Crystal  Space group  Case  Method  Surface formation energy [J/m^2]
hexagonal zinc sulfide ZnS(10-10) surface  #180  -  r2SCAN+rVV10  0.65
hexagonal Sc2Fe3Al intermetallic  #194  (20-23) surface  r2SCAN meta-GGA  1.93